Relaxed structures from a DFT study of Cd on Ga's site next to a vacancy of Ga in GaP (F-43m)

They can include metastable forms and reference structures, such as a clean host or a free molecule. Learned potentials proposed many of the starting structures, and made any amorphous part.

A periodic cell (CdGa126P128, charge -2), relaxed in HSE06:
255
Lattice="-10.9302 10.9302 10.9302 10.9302 -10.9302 10.9302 10.9302 10.9302 -10.9302" pbc="T T T"
P 9.556 9.565 -6.857
Ga 8.209 8.2 -5.482
Ga 13.652 8.193 -5.483
Ga 5.464 10.931 -5.463
Ga 10.918 10.928 -5.488
Ga 8.19 13.667 -5.476
P 4.111 6.843 -4.105
P 9.567 6.824 -4.106
P 6.841 9.563 -4.104
P 12.283 9.561 -4.112
P 4.101 12.285 -4.087
P 6.825 15.032 -4.097
Ga 8.2 5.464 -2.735
Ga 13.663 5.475 -2.726
Ga 5.476 8.201 -2.735
Ga 10.919 8.201 -2.736
Ga 2.738 10.921 -2.723
Ga 8.194 10.94 -2.736
Ga 5.451 13.675 -2.727
Ga 16.468 2.727 -2.619
P 6.823 1.371 -1.369
P 4.105 4.118 -1.367
P 9.567 4.096 -1.367
P 15.023 4.13 -1.358
P 1.373 6.834 -1.355
P 6.838 6.833 -1.363
P 12.284 6.841 -1.366
P 4.109 9.56 -1.355
P 9.552 9.567 -1.365
P 6.825 12.305 -1.362
P 4.074 15.046 -1.365
P 1.379 12.284 -1.349
Ga 16.448 0.104 -0.046
Ga 2.702 2.726 -0.05
Ga 8.193 2.734 -0.001
Ga 13.676 2.747 0.002
Ga 19.013 2.729 -0.042
Ga 5.468 5.472 0.006
Ga 10.925 5.468 0.005
Ga 2.744 8.192 0.017
Ga 8.195 8.199 0.01
Ga 13.644 8.209 0.007
Ga 0.033 10.917 0.033
Ga 5.473 10.929 0.014
Ga 10.914 10.927 0.012
Ga 2.738 13.663 0.018
Ga 8.201 13.657 0.014
Ga 5.464 16.381 0.012
Ga 2.695 19.126 -0.002
P 9.562 1.349 1.348
P 4.067 1.364 1.344
P 1.3 20.467 1.301
P 15.024 1.377 1.371
P 20.358 1.443 1.392
P 1.355 4.09 1.355
P 6.828 4.101 1.376
P 12.292 4.099 1.365
P -1.355 6.834 1.373
P 4.113 6.839 1.395
P 9.561 6.833 1.376
P 1.421 9.567 1.421
P 6.838 9.566 1.385
P 12.283 9.567 1.379
P -1.35 12.284 1.379
P 4.119 12.298 1.393
P 9.562 12.293 1.386
P 1.36 15.04 1.36
P 6.835 15.017 1.385
P 4.088 17.75 1.351
Ga 2.666 -0.028 2.666
Ga 8.191 -0.012 2.719
Ga 13.672 0.008 2.725
Ga 19.095 0.009 2.715
Ga -0.05 2.726 2.702
Ga 5.443 2.718 2.717
Ga 10.932 2.707 2.71
Ga 16.392 2.749 2.725
Ga 2.723 5.451 2.724
Ga 8.198 5.467 2.75
Ga 13.661 5.467 2.733
Ga 0.016 8.192 2.744
Ga -2.723 10.921 2.738
Ga 0.017 13.663 2.738
Ga 2.737 16.389 2.737
Ga -0.002 19.126 2.695
Ga 5.485 8.205 2.775
Ga 10.918 8.202 2.758
Ga 2.815 10.926 2.815
Ga 8.214 10.911 2.773
Ga 5.491 13.64 2.782
P 6.823 -4.094 4.094
P 12.305 -4.074 4.082
P 4.067 -1.363 4.067
P 9.563 -1.368 4.09
P 15.041 -1.364 4.085
P 6.817 1.349 4.082
P 1.343 1.364 4.067
P 12.297 1.358 4.098
P 17.738 1.368 4.107
P -1.367 4.118 4.105
P 4.096 4.093 4.096
P 9.56 4.052 4.072
P 15.024 4.102 4.105
P -4.105 6.843 4.112
P 1.394 6.839 4.114
P 6.85 6.843 4.141
P 12.295 6.819 4.1
P -1.356 9.56 4.109
P 9.581 9.562 4.144
P -4.088 12.285 4.102
P 1.393 12.298 4.119
P -1.365 15.046 4.074
P 4.112 15.027 4.112
P 1.351 17.75 4.088
P 4.241 9.593 4.242
P 6.904 12.307 4.16
Ga 10.942 -5.434 5.445
Ga 5.446 -0.017 5.446
Ga 2.716 2.718 5.443
Ga 10.963 5.378 5.42
Ga 5.488 -5.475 5.488
Ga 8.197 -2.736 5.463
Ga 13.678 -2.724 5.453
Ga 10.933 -0.009 5.462
Ga 8.191 2.702 5.452
Ga 13.676 2.715 5.466
Ga 0.005 5.472 5.468
Ga 5.468 5.454 5.468
Ga 16.382 5.474 5.473
Ga -2.735 8.201 5.476
Ga 2.775 8.205 5.485
Ga 8.262 8.157 5.539
Ga 13.627 8.212 5.484
Ga -5.463 10.931 5.464
Ga 0.014 10.929 5.474
Ga 2.782 13.64 5.492
Ga -2.728 13.675 5.451
Ga 0.011 16.381 5.464
Ga 5.686 10.978 5.687
P 6.842 -6.839 6.843
P 12.301 -6.785 6.804
P 4.093 -4.094 6.823
P 9.565 -4.091 6.832
P 6.826 -1.367 6.826
P 12.304 -1.369 6.832
P 4.082 1.349 6.817
P -1.369 1.371 6.823
P 9.565 1.351 6.832
P 1.375 4.101 6.828
P 6.819 4.056 6.819
P 12.313 4.064 6.836
P 9.592 6.679 6.773
P -1.364 6.833 6.838
P 4.141 6.843 6.85
P 15.011 6.839 6.837
P -4.104 9.563 6.841
P 1.385 9.566 6.838
P 12.246 9.573 6.823
P -1.362 12.305 6.825
P -4.097 15.032 6.825
P 1.385 15.017 6.836
P 9.473 12.222 6.925
P 4.159 12.307 6.904
P 7.251 9.48 7.251
Ga 10.758 8.209 8.109
Ga 8.205 -5.478 8.205
Ga 13.665 -5.455 8.188
Ga 5.462 -2.736 8.198
Ga 10.937 -2.738 8.201
Ga 2.718 -0.012 8.191
Ga 8.203 -0.015 8.204
Ga -0.001 2.734 8.193
Ga 5.452 2.702 8.191
Ga 10.936 2.71 8.204
Ga 8.19 5.405 8.19
Ga -2.736 5.464 8.2
Ga 2.749 5.467 8.198
Ga 13.615 5.499 8.202
Ga -5.482 8.2 8.209
Ga 0.009 8.199 8.195
Ga -2.736 10.94 8.194
Ga 2.772 10.911 8.215
Ga -5.477 13.667 8.19
Ga 0.014 13.657 8.201
Ga 5.539 8.157 8.262
P 8.952 9.558 8.952
P 12.212 6.891 9.529
P 6.925 12.222 9.474
P 9.557 -6.851 9.557
P 6.832 -4.091 9.565
P 4.09 -1.368 9.563
P 9.583 -1.368 9.583
P 1.348 1.349 9.562
P 6.831 1.351 9.565
P -1.368 4.096 9.567
P 4.071 4.052 9.56
P 9.569 4.069 9.569
P 6.773 6.679 9.592
P -4.106 6.824 9.567
P 1.376 6.833 9.561
P -6.857 9.565 9.556
P -1.365 9.567 9.553
P 4.143 9.562 9.581
P 1.386 12.293 9.562
Cd 10.687 10.956 10.687
Ga 8.108 8.209 10.759
Ga 10.911 -5.486 10.911
Ga 5.445 -5.434 10.943
Ga 8.201 -2.738 10.938
Ga 5.462 -0.009 10.934
Ga 2.71 2.707 10.933
Ga 8.204 2.71 10.937
Ga 0.004 5.468 10.925
Ga 10.915 5.484 10.915
Ga -2.736 8.201 10.919
Ga 2.758 8.202 10.918
Ga -5.489 10.928 10.918
Ga 0.012 10.927 10.915
Ga 5.42 5.378 10.963
P 9.529 6.891 12.212
P 6.823 9.573 12.247
P 6.803 -6.785 12.301
P 4.081 -4.074 12.305
P 6.831 -1.369 12.304
P 4.098 1.358 12.297
P 1.365 4.099 12.292
P 6.836 4.064 12.313
P -1.366 6.841 12.284
P 4.099 6.819 12.295
P -4.112 9.561 12.283
P 1.378 9.567 12.283
Ga 8.202 5.499 13.615
Ga 0.006 8.209 13.645
Ga 5.484 8.211 13.627
Ga 8.187 -5.455 13.666
Ga 5.453 -2.724 13.678
Ga 2.724 0.008 13.672
Ga 0.001 2.747 13.676
Ga 5.466 2.715 13.676
Ga -2.726 5.475 13.663
Ga 2.732 5.467 13.661
Ga -5.483 8.193 13.652
P 4.084 -1.364 15.041
P 1.37 1.377 15.024
P -1.359 4.13 15.024
P 4.105 4.102 15.024
P 6.836 6.839 15.011
Ga -0.046 0.104 16.448
Ga 2.725 2.749 16.392
Ga 5.473 5.474 16.382
Ga -2.619 2.727 16.468
P 4.107 1.368 17.738
Ga -0.042 2.729 19.014
Ga 2.715 0.009 19.096
P 1.392 1.443 20.359

A periodic cell (CdGa126P128, charge -3, net moment 1 μB), relaxed in HSE06:
255
Lattice="-10.9302 10.9302 10.9302 10.9302 -10.9302 10.9302 10.9302 10.9302 -10.9302" pbc="T T T"
P 9.56 9.566 -6.852
Ga 8.207 8.203 -5.482
Ga 13.665 8.188 -5.47
Ga 10.924 10.927 -5.486
Ga 8.188 13.666 -5.475
P 4.108 6.843 -4.105
P 9.566 6.829 -4.104
P 15.032 6.826 -4.1
P 6.836 9.566 -4.105
P 12.291 9.562 -4.108
P 4.092 12.294 -4.09
P 9.561 12.298 -4.107
Ga 10.942 2.726 -2.726
Ga 8.2 5.467 -2.735
Ga 13.67 5.46 -2.723
Ga 5.472 8.203 -2.737
Ga 10.927 8.199 -2.735
Ga 2.73 10.927 -2.726
Ga 8.197 10.934 -2.736
Ga 5.461 13.665 -2.728
Ga 16.474 2.678 -2.638
P 4.115 4.124 -1.371
P 9.566 4.098 -1.367
P 15.034 4.104 -1.368
P 1.365 6.828 -1.364
P 6.841 6.841 -1.366
P 12.291 6.835 -1.367
P 4.102 9.563 -1.362
P 9.561 9.568 -1.366
P 1.369 12.294 -1.358
P 6.831 12.297 -1.363
P 4.093 15.031 -1.363
Ga 16.465 0.086 -0.062
Ga 2.72 2.737 -0.047
Ga 8.192 2.732 -0.004
Ga 13.679 2.74 0.003
Ga 19.021 2.711 -0.037
Ga 5.472 5.477 -0.003
Ga 10.927 5.47 0.005
Ga 16.374 5.479 0.008
Ga 2.732 8.19 0.002
Ga 8.198 8.205 0.01
Ga 13.647 8.208 0.006
Ga 0.012 10.923 0.012
Ga 5.47 10.927 0.012
Ga 10.921 10.933 0.01
Ga 2.739 13.659 0.013
Ga 5.474 16.379 0.012
Ga 2.72 19.118 0.014
P 4.076 1.365 1.351
P 9.562 1.359 1.356
P 15.033 1.366 1.364
P 20.383 1.458 1.414
P 1.356 4.09 1.356
P 6.827 4.096 1.364
P 12.294 4.1 1.365
P -1.364 6.828 1.365
P 4.101 6.833 1.373
P 9.563 6.835 1.374
P 1.385 9.565 1.385
P 6.835 9.566 1.38
P 12.285 9.568 1.376
P -1.358 12.294 1.369
P 4.11 12.295 1.382
P 9.563 12.294 1.381
P 1.368 15.03 1.367
P 6.838 15.015 1.38
P 4.107 17.743 1.364
P 1.363 20.449 1.362
Ga 2.701 -0.03 2.701
Ga 8.193 -0.005 2.725
Ga 13.672 0.011 2.723
Ga 19.106 0.019 2.715
Ga -0.047 2.737 2.72
Ga 5.446 2.721 2.717
Ga 10.929 2.723 2.721
Ga 16.389 2.745 2.723
Ga 2.719 5.453 2.719
Ga 8.189 5.465 2.736
Ga 13.654 5.473 2.738
Ga 0.003 8.19 2.732
Ga -2.726 10.927 2.73
Ga 0.013 13.659 2.739
Ga 2.743 16.384 2.743
Ga 0.015 19.118 2.72
Ga 5.465 8.198 2.753
Ga 10.91 8.214 2.761
Ga 2.769 10.918 2.769
Ga 8.203 10.925 2.772
Ga 5.493 13.636 2.773
P 12.301 -4.081 4.082
P 4.093 -1.367 4.093
P 9.563 -1.367 4.094
P 15.035 -1.364 4.089
P 1.351 1.365 4.076
P 6.823 1.36 4.09
P 12.295 1.363 4.098
P 17.737 1.369 4.11
P -1.371 4.124 4.115
P 4.092 4.093 4.092
P 9.559 4.077 4.081
P 15.021 4.104 4.103
P -4.105 6.843 4.108
P 1.373 6.833 4.101
P 6.836 6.83 4.105
P 12.29 6.831 4.103
P -1.362 9.563 4.102
P 9.565 9.568 4.136
P -4.09 12.294 4.092
P 1.383 12.295 4.11
P 6.861 12.292 4.148
P -1.363 15.03 4.093
P 4.111 15.019 4.111
P 1.364 17.743 4.107
P 4.154 9.58 4.153
Ga 2.718 2.721 5.446
Ga 10.924 5.44 5.448
Ga 5.49 -5.491 5.49
Ga 8.2 -2.74 5.466
Ga 13.671 -2.725 5.453
Ga 5.46 -0.01 5.46
Ga 10.93 -0.002 5.463
Ga 16.387 0.006 5.468
Ga 8.19 2.724 5.458
Ga 13.661 2.732 5.467
Ga -0.003 5.477 5.471
Ga 5.458 5.466 5.458
Ga 16.384 5.474 5.471
Ga -2.736 8.203 5.472
Ga 2.754 8.198 5.465
Ga 8.159 8.223 5.522
Ga 13.631 8.218 5.486
Ga 0.012 10.927 5.47
Ga 2.774 13.636 5.493
Ga -2.728 13.665 5.461
Ga 0.012 16.379 5.474
Ga 5.599 10.879 5.599
P 12.301 -6.794 6.805
P 9.563 -4.102 6.831
P 6.832 -1.368 6.832
P 12.298 -1.368 6.83
P 4.09 1.36 6.822
P 9.562 1.362 6.831
P -4.104 4.102 6.834
P 1.364 4.096 6.827
P 6.823 4.085 6.823
P 12.297 4.091 6.832
P -1.366 6.841 6.841
P 4.106 6.83 6.836
P 9.558 6.778 6.788
P 15.017 6.838 6.834
P -4.105 9.566 6.836
P 1.38 9.566 6.835
P 12.261 9.57 6.834
P -1.363 12.297 6.831
P -4.096 15.032 6.826
P 1.38 15.015 6.838
P 6.843 15.003 6.843
P 4.148 12.292 6.86
P 7.018 9.603 7.017
P 9.469 12.198 6.955
Ga 8.204 -5.494 8.204
Ga 13.664 -5.46 8.183
Ga 5.466 -2.74 8.2
Ga 10.931 -2.742 8.195
Ga 2.726 -0.005 8.192
Ga 8.201 -0.006 8.201
Ga -0.004 2.732 8.192
Ga 5.458 2.724 8.189
Ga 10.93 2.73 8.201
Ga -2.735 5.467 8.2
Ga 2.737 5.465 8.189
Ga 8.19 5.461 8.19
Ga 13.644 5.477 8.206
Ga -5.481 8.203 8.207
Ga 0.01 8.205 8.198
Ga 5.522 8.223 8.159
Ga 10.839 8.195 8.182
Ga -2.736 10.934 8.197
Ga 2.772 10.925 8.203
Ga -5.475 13.666 8.188
P 9.3 9.523 9.3
P 6.955 12.198 9.469
P 9.558 -6.86 9.558
P 6.831 -4.102 9.563
P 4.094 -1.367 9.563
P 9.57 -1.369 9.57
P 1.356 1.359 9.562
P 6.831 1.362 9.562
P -1.367 4.098 9.565
P 4.081 4.077 9.559
P 9.563 4.094 9.563
P -4.104 6.829 9.566
P 1.374 6.835 9.562
P 6.788 6.778 9.558
P 12.273 6.846 9.553
P -6.851 9.566 9.56
P -1.366 9.568 9.561
P 4.136 9.568 9.565
P -4.107 12.298 9.56
P 1.381 12.294 9.563
Ga 8.182 8.195 10.839
Cd 10.785 10.946 10.785
Ga 10.909 -5.493 10.909
Ga 8.195 -2.742 10.931
Ga 5.463 -0.002 10.93
Ga -2.726 2.726 10.942
Ga 2.721 2.723 10.929
Ga 8.202 2.73 10.929
Ga 5.449 5.44 10.923
Ga 0.006 5.47 10.927
Ga 10.928 5.476 10.928
Ga -2.735 8.199 10.927
Ga 2.761 8.214 10.91
Ga -5.486 10.927 10.923
Ga 0.011 10.933 10.921
P 6.805 -6.794 12.301
P 4.082 -4.081 12.301
P 6.83 -1.368 12.298
P 4.098 1.363 12.295
P 1.366 4.1 12.294
P 6.832 4.091 12.296
P -1.367 6.835 12.291
P 4.103 6.831 12.289
P 9.553 6.846 12.273
P -4.108 9.562 12.291
P 1.376 9.568 12.285
P 6.834 9.57 12.261
Ga 8.206 5.477 13.644
Ga 0.007 8.208 13.647
Ga 5.486 8.218 13.631
Ga 8.184 -5.46 13.663
Ga 5.453 -2.725 13.671
Ga 2.723 0.011 13.672
Ga 0.003 2.74 13.679
Ga 5.467 2.732 13.661
Ga -2.722 5.46 13.67
Ga 2.738 5.473 13.653
Ga -5.47 8.188 13.664
P 4.089 -1.363 15.035
P 1.364 1.366 15.033
P -1.368 4.104 15.034
P 4.104 4.104 15.021
P -4.1 6.826 15.032
P 6.834 6.838 15.016
Ga 5.468 0.006 16.387
Ga 2.723 2.745 16.389
Ga 0.008 5.479 16.374
Ga 5.471 5.473 16.383
Ga -0.062 0.086 16.465
Ga -2.638 2.678 16.474
P 4.11 1.369 17.737
Ga -0.037 2.711 19.021
Ga 2.715 0.019 19.106
P 1.414 1.458 20.383

A periodic cell (CdGa126P128, charge -4), relaxed in HSE06:
255
Lattice="-10.9302 10.9302 10.9302 10.9302 -10.9302 10.9302 10.9302 10.9302 -10.9302" pbc="T T T"
Ga 10.928 8.211 -8.197
Ga 8.203 10.937 -8.185
P 6.823 6.841 -6.794
P 12.287 6.834 -6.826
P 9.569 9.56 -6.838
P 6.826 12.291 -6.826
Ga 16.389 5.466 -5.467
Ga 13.651 8.204 -5.461
Ga 10.916 10.937 -5.472
Ga 8.204 13.653 -5.473
Ga 10.896 5.493 -5.438
Ga 8.137 8.291 -5.405
Ga 5.541 10.866 -5.386
P 6.821 4.134 -4.089
P 12.287 4.113 -4.089
P 9.525 6.842 -4.092
P 12.283 9.564 -4.097
P 9.557 12.291 -4.094
P 4.206 6.941 -3.968
P 6.716 9.437 -3.985
Ga 8.118 10.866 -2.809
Ga 10.921 2.743 -2.719
Ga 5.458 2.775 -2.726
Ga 13.651 5.473 -2.723
Ga 10.887 8.2 -2.731
Ga 2.843 10.884 -2.654
Ga 5.471 13.633 -2.74
Ga 2.736 16.384 -2.728
Ga 8.119 5.54 -2.648
P 4.382 9.529 -1.65
P 6.699 6.941 -1.474
P 1.369 1.376 -1.368
P 6.83 1.377 -1.366
P 12.299 1.364 -1.366
P 4.103 4.137 -1.371
P 9.557 4.104 -1.372
P 15.027 4.099 -1.365
P 12.282 6.835 -1.365
P 9.524 9.558 -1.373
P 1.371 12.287 -1.368
P 6.852 12.301 -1.373
P 4.099 15.018 -1.368
P 1.368 17.76 -1.363
Ga 8.111 8.123 -0.067
Cd 2.864 8.293 -0.133
Ga 5.386 10.884 -0.112
Ga 0.005 0.011 -0.004
Ga 5.469 0.013 -0.001
Ga 10.943 -0.009 0.009
Ga 16.393 -0.007 0.011
Ga 8.216 2.732 0.008
Ga 13.665 2.727 0.009
Ga 19.122 2.725 -0.007
Ga 2.754 2.769 -0.023
Ga 5.558 5.513 -0.037
Ga 10.91 5.462 0.006
Ga 13.651 8.195 -0.005
Ga 0.004 10.948 0.028
Ga 10.894 10.908 -0.025
Ga 2.726 13.644 0.006
Ga 8.192 13.656 -0.028
Ga -0.007 16.398 0.01
Ga 5.459 16.384 -0.005
P 6.808 9.563 1.327
P 6.832 -1.364 1.367
P 12.305 -1.37 1.377
P 17.759 -1.367 1.379
P -1.365 1.37 1.364
P 4.1 1.376 1.363
P 9.577 1.354 1.37
P 15.029 1.362 1.376
P 1.374 4.112 1.357
P 6.85 4.075 1.368
P 12.296 4.098 1.368
P -1.349 6.833 1.358
P 4.179 6.761 1.403
P 9.553 6.838 1.361
P 1.325 9.617 1.407
P 12.284 9.561 1.357
P 4.1 12.287 1.36
P 9.553 12.291 1.356
P 1.361 15.032 1.37
P 6.83 15.023 1.36
P -1.372 17.764 1.375
P 4.095 17.76 1.364
Ga 10.939 -2.745 2.745
Ga 2.736 0.011 2.727
Ga 8.21 -0.006 2.741
Ga 0.015 2.748 2.717
Ga 5.481 2.735 2.732
Ga 10.943 2.72 2.744
Ga 16.409 2.727 2.74
Ga -2.716 5.475 2.719
Ga 2.78 5.47 2.717
Ga 8.203 5.457 2.724
Ga 13.665 5.467 2.729
Ga 0.007 8.233 2.725
Ga 5.479 8.175 2.707
Ga 10.917 8.185 2.723
Ga -2.736 10.944 2.741
Ga 2.704 10.948 2.727
Ga 8.164 10.902 2.692
Ga -0.015 13.676 2.746
Ga 5.447 13.65 2.717
Ga 2.721 16.398 2.739
Ga 16.393 -2.73 2.775
Ga 13.687 -0.022 2.768
Ga -2.76 16.423 2.766
P 12.301 -4.092 4.109
P 4.096 -1.365 4.099
P 9.574 -1.367 4.106
P 15.034 -1.372 4.138
P 1.368 1.37 4.097
P 6.836 1.358 4.106
P 12.305 1.361 4.108
P -1.361 4.103 4.093
P 4.103 4.078 4.115
P 9.571 4.093 4.104
P 15.032 4.108 4.088
P -4.095 6.834 4.095
P 1.374 6.833 4.081
P 6.853 6.83 4.11
P 12.297 6.832 4.099
P -1.382 9.568 4.114
P 4.097 9.563 4.079
P 9.555 9.563 4.088
P -4.104 12.308 4.106
P 1.36 12.322 4.12
P 6.826 12.29 4.086
P -1.378 15.043 4.11
P 4.096 15.032 4.1
Ga 0.012 5.475 5.448
Ga 2.735 8.203 5.444
Ga 5.453 10.922 5.446
Ga 16.309 -5.39 5.543
Ga 8.196 -2.74 5.455
Ga 5.469 -0.005 5.471
Ga 10.969 -0.028 5.498
Ga 2.739 2.725 5.47
Ga 8.21 2.723 5.473
Ga 13.69 2.726 5.469
Ga -5.457 5.461 5.462
Ga 5.474 5.463 5.455
Ga 10.938 5.457 5.471
Ga -2.74 8.206 5.472
Ga 8.207 8.19 5.466
Ga -0.01 10.944 5.467
Ga 10.921 10.924 5.452
Ga -2.76 13.696 5.491
Ga 2.72 13.681 5.478
Ga 8.189 13.653 5.452
Ga 13.728 -2.807 5.55
P 4.095 -4.096 6.834
P 9.551 -4.1 6.809
P 6.837 -1.369 6.834
P 4.098 1.357 6.841
P 9.576 1.36 6.836
P 15.035 1.37 6.81
P -4.095 4.098 6.827
P 1.368 4.101 6.828
P 6.835 4.096 6.835
P 12.301 4.093 6.832
P -6.83 6.829 6.832
P -1.364 6.834 6.827
P 4.1 6.832 6.824
P 9.573 6.831 6.839
P -4.107 9.569 6.838
P 1.366 9.567 6.825
P 6.827 9.562 6.825
P -6.832 12.308 6.831
P -1.374 12.308 6.836
P 4.096 12.297 6.827
P 9.556 12.288 6.825
P 6.827 15.026 6.827
P 12.335 -1.367 6.854
Ga 13.699 -5.417 8.103
Ga 8.206 -5.467 8.188
Ga 10.955 -2.755 8.182
Ga 5.468 -2.734 8.199
Ga 2.721 -0.007 8.199
Ga 8.216 -0.008 8.209
Ga -0.008 2.727 8.183
Ga 5.467 2.73 8.201
Ga 10.945 2.72 8.215
Ga -2.73 5.461 8.189
Ga 2.734 5.467 8.191
Ga 8.198 5.466 8.203
Ga -5.469 8.199 8.2
Ga 0.002 8.201 8.193
Ga 5.463 8.196 8.194
Ga 10.935 8.199 8.203
Ga -2.737 10.942 8.204
Ga 2.732 10.929 8.196
Ga 8.191 10.926 8.193
Ga 5.461 13.66 8.195
P 12.258 -4.169 9.483
P 9.547 -6.852 9.559
P 6.838 -4.098 9.562
P 4.097 -1.369 9.565
P 9.583 -1.367 9.564
P 1.356 1.362 9.563
P 6.835 1.367 9.566
P -1.356 4.108 9.56
P 4.097 4.1 9.565
P 9.562 4.102 9.566
P -4.1 6.829 9.562
P 1.371 6.836 9.563
P 6.828 6.834 9.567
P -6.831 9.57 9.563
P -1.365 9.566 9.564
P 4.097 9.561 9.565
P 9.563 9.566 9.566
P 6.821 12.287 9.564
Ga 5.471 -5.463 10.928
Ga 10.945 -5.46 10.882
Ga 8.218 -2.727 10.926
Ga 5.466 -0.001 10.93
Ga 2.723 2.727 10.927
Ga 8.184 2.751 10.942
Ga 0.003 5.467 10.927
Ga 5.454 5.473 10.941
Ga -8.196 8.202 10.927
Ga -2.733 8.196 10.929
Ga 2.736 8.195 10.941
Ga 8.193 8.204 10.942
P 6.834 -6.829 12.294
P 4.099 -4.094 12.291
P 6.836 -1.364 12.296
P 4.097 1.364 12.293
P 9.542 1.391 12.301
P 1.364 4.098 12.296
P 6.821 4.113 12.305
P -1.368 6.832 12.295
P 4.097 6.835 12.31
P -9.559 9.568 12.29
Ga 2.723 -0.009 13.649
Ga -0.013 2.72 13.649
Ga 5.469 -2.729 13.66
Ga 5.451 2.743 13.671
Ga -2.739 5.457 13.654
Ga 2.726 5.462 13.682
Ga -5.472 8.199 13.657
P 4.098 -1.365 15.027
P 1.361 1.354 15.015
P -1.372 4.093 15.021
P 4.103 4.104 15.035
P -4.108 6.831 15.019
Ga 2.733 -2.734 16.395
Ga 5.458 0.012 16.399
Ga 2.724 2.732 16.376
Ga 0.008 5.457 16.389
P 1.363 4.075 17.742
P 1.365 -1.364 17.76
Ga 2.733 0.013 19.123
Ga 0 2.735 19.112
